Compound	Symmetry	System	Theory	Remark	Result
a-GaZnO (Ga:Zn = 2:1)	-	Ga atom (neighbours O at 1.89, 1.95, 1.95 and 2.03 Å; H at 1.62 Å; nearest metal Ga at 2.76 Å; 1.62 Å from the defect) at an O vacancy holding two H (charge 0; as two H on metals; the missing O was bonded to 2 Ga and 2 Zn; nearest metals Ga at 2.2 Å, Ga at 2.4 Å, Zn at 2.5 Å, Zn at 2.6 Å and Ga at 3.6 Å)	r2SCAN	such values missed their lab check; a learned potential made the glass; the sign means little, as η is near 1	gallium-71 quadrupolar coupling C_Q -21.4 MHz; electric-field-gradient (EFG) asymmetry η 0.95
fluorinated In<sub>2</sub>O<sub>3</sub>(111) surface of the bixbyite phase at a F coverage of 3.4 nm⁻²	-	reaction In(dmae)2* + F* + Hdmae(g) → In(dmae)3* + HF(g) (dmae = 2-dimethylaminoethoxide) at a top In atom (originally bonded to 3 O and 3 F), surface unit cell of 1.78 nm²	RPBE//r2SCAN+rVV10	not checked against measurements; a state may be metastable; crowded by its periodic images	ΔE<sub>rxn</sub> for the ligand-uptake step 1.18 eV
H in place of one Co atom 1.9 Å below the Co/Si-terminated CoSi2(110) surface	-	H sits at the side of the vacancy, whose formation is included	rev-vdW-DF2	-	signed vertical distance of H above the clean slab's top atoms -1.66 Å; H off-centering distance 0.95 Å; shortest d(H–Si) 1.72 Å; H Bader charge -0.64 e; greatest distance moved by a host atom 0.11 Å
hafnium silicate	I4<sub>1</sub>/amd, no. 141	Mn atom occupying a Hf lattice site (Mn<sub>Hf</sub>), spin-polarized, total moment 4 μB at charge state -1 and 5 μB at charge state -2	r2SCAN	this method missed its lab check	E(-/2-) - E<sub>VBM</sub> 2.54 eV; E<sub>CBM</sub> - E(-/2-) 3.45 eV
As diffusing along the Σ11 (113)[1-10] STGB of fcc Ir	-	-	RPBE	the same calculation in r2SCAN missed its lab check	migration energy of the As–vacancy pair on Ir sites along [1-10] 1.68 eV
an N dangling bond (backed by two Si) with S in place of the N near the interface of Si3N4 on the polar faces of GaN	-	2.7 Å into the amorphous Si3N4 from interface 1, the Ga face, (0001), of GaN against Si3N4	HSE06	one site in one model	net magnetic moment (spin only) in charge state +2 0.00 μ_B; closest-neighbor bond length of the S atom, to N, charge state +2 1.739 Å; intrinsic atomic orbital (IAO) partial charge of S in charge state +2 0.11 e
initially clean W(110) carrying 14.2 O per square nanometre	-	one impact of a neutral 15 eV Ar atom, normal incidence, trajectory passing 1.43 Å from an O atom 1.2 Å above the top and 1.75 Å from an O atom 1.2 Å above the top, slab at 0 K, depth measured down from the host's highest atom, negative above it	r2SCAN molecular dynamics	one trajectory, not a mean	kinetic energy of the substrate at t = 64.6 fs 2.72 eV; kinetic energy of the substrate at t = 77.4 fs 2.62 eV; kinetic energy of the substrate at t = 89.4 fs 2.97 eV; kinetic energy of the substrate at t = 101.3 fs 4.23 eV; kinetic energy of the substrate at t = 113.1 fs 3.21 eV; kinetic energy of the substrate at t = 154.2 fs 4.51 eV
wurtzite GaN	P63mc	Cd on Ga's site next to Sn on Ga's site, charge 0, atom: N with 2 Ga at 1.91 Å, 1 Sn at 2.01 Å and 1 Cd at 2.21 Å, 2.0 Å from the defect	r2SCAN	-	ground-state partial charge on nitrogen from Bader analysis -1.58 e; shift in the QTAIM atomic charge of N from its value in the defect-free crystal 0.03 e
amorphous In-Ga-Zn oxide (In:Ga:Zn = 1:2:1)	-	Zn atom (bonded to 4 O at 1.92 to 2.09 Å), defect-free, quenched sample 7	HSE06 on r2SCAN geometries	such values missed their lab check; a learned potential made the glass	⁶⁷Zn NQCC (C_Q) -23.4 MHz
pre-reactive complex for the oxidative addition reaction Ru(CH<sub>2</sub>CHCHCH<sub>2</sub>)(CO)<sub>2</sub> + CH<sub>3</sub>CH<sub>2</sub>I → Ru(CH<sub>2</sub>CHCHCH<sub>2</sub>)(C<sub>2</sub>H<sub>5</sub>)I(CO)<sub>2</sub> in the gas phase	-	total electron spin 0	ωB97M-V//ωB97X-D3(BJ)	not checked against measurements	relative enthalpy ΔH at 298 K (isolated reactants taken as zero) -86.5 kJ mol⁻¹
monoclinic hafnium oxide	-	C–vacancy complex (C<sub>O</sub>–V<sub>O</sub>), O sites: CN = 4 to Hf, d<sub>avg</sub> = 2.20 Å, and CN = 3 to Hf, d<sub>avg</sub> = 2.08 Å, M = 0 μB (q = 0), 1 μB (q = -1)	r2SCAN	the host also self-traps holes; such values missed their lab check	PL band width W(0 K) for hole capture by the -1 state 0.48 eV
*CH<sub>3</sub>CH<sub>2</sub>OH → *CH<sub>3</sub>CHOH + *H over Pt(111)	-	-	harmonic transition-state theory on RPBE//rev-vdW-DF2	-	common logarithm of the rate constant of the back reaction in s⁻¹ per site, at 300 °C and unit coverages 6.6; log10 of the reactive sticking probability at 300 °C -9.0
β-Si<sub>3</sub>N<sub>4</sub>(0001) with 6.0 NH<sub>2</sub>/nm² and 6.0 NH/nm²	-	band of the rock of NH2 bonded to Si (one mode per cell) at the reacting site after the step N-H* + SiMe3Cl → N-SiMe2Cl* + CH4, 1.5 nm² supercell	rev-vdW-DF2	not checked against measurements; the product may have lower forms	surface-normal component of the infrared intensity per cell 8.8 km/mol
polar orthorhombic (Pca21) Hf0.5Zr0.5O2 with uncompensated vacancies on 3.12% of the O sites	-	(111) film at +2% biaxial strain, one quasi-random Hf16Zr16O62 cell, uniform polarization reversal with the polar and spacer layers swapping roles	r2SCAN+rVV10	-	average anion displacement relative to the cations 0.542 Å; effective charge of an anion over its travel -2.01 e
germanium	Fd-3m, no. 227	sulfur impurity on a germanium site at a pure-edge Lomer dislocation, Burgers vector 1/2⟨110⟩, line along ⟨110⟩, glide plane (001), core structure: 5/7 ring, one defect per 16.1 Å of line	HSE06 on r2SCAN geometries	the same calculation in r2SCAN missed its lab check in Si; may be much too strong, as the cell's other dislocations add to the shear; an electronic state is unsure; the crystal between the cell's cores is strongly sheared	E<sub>b</sub> to the dislocation (q = +2, E<sub>b</sub> > 0 attractive) 1.08 eV; E<sub>b</sub> to the dislocation (q = 0, E<sub>b</sub> > 0 attractive) 1.41 eV
pristine Rh(111) slab	-	band of the symmetric Rh-F stretch of F bonded to three Rh (one mode per cell) at the reacting site after the step MoF6 → MoF5* + F*, 1.0 nm² supercell	rev-vdW-DF2	not checked against measurements; the product may have lower forms	surface-normal component of the infrared intensity per cell 5.4 km/mol
Al<sub>8</sub>SbAs<sub>7</sub>	F-43m, no. 216	Ta interstitial (Ta<sub>i</sub>), ordered phase of the alloy	r2SCAN with HSE06 band edges	a lower state may be missing	max. stable charge state q 2 e; lower end of the stable charge-state range 0.00 e
[Mo(C<sub>2</sub>H<sub>4</sub>NO<sub>2</sub>)(OH)<sub>3</sub>(H<sub>2</sub>O)] dissolved in water	-	distorted octahedral, triplet, ligand bound by 1 amine N and 1 carboxyl O; ligand, in any protonation state: glycinate	B3LYP-D4/C-PCM with no outer waters	-	largest harmonic wavenumber 3808 cm-1
Bi<sub>3</sub>SbTe<sub>6</sub>	R-3m, no. 166	Ta interstitial (Ta<sub>i</sub>), ordered phase of the alloy	DD-RSH-CAM	a lower state may be missing; a further charge may be stable; this method missed its lab check	lower end of the stable charge-state range 0.00 e
amorphous In-Ga oxide (In:Ga = 1:1)	-	H atom (neighbours Ga at 1.55 Å (which has 4 O), In at 2.02 Å (6 O); nearest O at 2.23 and 2.39 Å) at interstitial H (charge -1; as H on metal; nearest metals Ga at 1.5 Å, In at 2.0 Å, In at 2.8 Å, Ga at 3.1 Å and In at 3.5 Å)	LAK on r2SCAN geometries	such values missed their lab check, which had only other elements; a learned potential made the glass; usually not the lowest form at this charge	NQCC C_Q for ²H 0.107 MHz; electric-field-gradient (EFG) asymmetry η 0.12
wurtzite-phase Al<sub>0.86</sub>B<sub>0.14</sub>N (0001) layer between two grounded V-terminated VN (111) contacts	-	8 cation planes thick, ordered alloy with zigzag chains of the rarer cation, rock-salt VN strained to fit the film, single domain, at the interface that the polarization points away from	r2SCAN+rVV10	not checked against measurements; an interface reacted	film–electrode spacing, measured from the outermost cations to the first electrode plane 2.49 Å; buckling of the first electrode layer 0.27 Å; net Bader charge on the half of the electrode adjacent to the interface 5.37 e/nm²; avg. Bader charge, outermost film N -2.24 e; height of the film's outermost N atom relative to its last cation plane 0.99 Å
amorphous In-Ga-Zn oxide (In:Ga:Zn = 10:1:1)	-	In atom (with a share of the trapped electrons; neighbours O at 2.05, 2.21, 2.36 and 2.43 Å; nearest metal Ga at 2.70 Å; 1.79 Å from the defect) at an O vacancy holding one H (charge -1; as H on metal; the missing O was bonded to 3 In and 1 Ga; nearest metals In at 1.8 Å, Ga at 1.9 Å, In at 2.4 Å, In at 2.8 Å and In at 3.4 Å)	HSE06 ΔSCF on r2SCAN geometries	not checked against measurements; a learned potential made the glass; it may ionize in a larger cell; metals trap two of the electrons, and in HSE06 such forms are almost never as stable as charge +1; without the cell's charged background, about 0.2 eV higher per unit of positive charge	In 3d core-level shift (CLS) from the mean In binding energy in the pristine film -0.40 eV
SiMe3Cl adsorbed on fluorinated wurtzite ZnO(0001), with 5.6 bridging F per nm²	-	adsorbed without dissociation, 0.92/nm²	r2SCAN+rVV10	the slab has an unscreened polarization field; at best metastable, as a reacted form is lower in r2SCAN+rVV10; a bond of the surface opens	E<sub>def</sub>(surface) 0.17 eV; adsorbate preparation energy 0.08 eV; interaction energy between the deformed adsorbate and the deformed surface -1.27 eV; dispersion component of the adsorption energy from the nonlocal correlation functional -0.38 eV
In-Ga-Zn oxide (amorphous, 1:4:1 metal atomic ratio)	-	O atom (bonded to 2 Ga and 1 Zn; to 3 Ga without the defect; 4.00 Å from the defect) at an O vacancy (charge 0; the missing O was bonded to 1 In, 1 Ga and 1 Zn; nearest metals In at 2.3 Å, Zn at 2.3 Å, Ga at 2.6 Å, Ga at 2.6 Å and Zn at 3.2 Å)	HSE06 on r2SCAN geometries	such values missed their lab check; a learned potential made the glass; it may ionize in a larger cell; includes a lasting rearrangement of the glass	¹⁷O quadrupolar coupling constant C_Q 5.48 MHz